Computed values

r2SCAN+rVV10 run on α-In2Se3-type monolayer of GaInTe3 (Te-Ga-Te-In-Te from the bottom), geometry optimized from a polar guess, CN 4 metal at the bottom and CN 6 metal at the top (remark: not checked against measurements) finished: thickness t between the top and bottom planes of atoms = 7.06 Å, height of the central anion layer above the metals' mean position = 0.356 Å, out-of-plane 2D polarization (positive upward) = -8.94 pC/m, electric potential of the vacuum above relative to the vacuum below = -1.010 V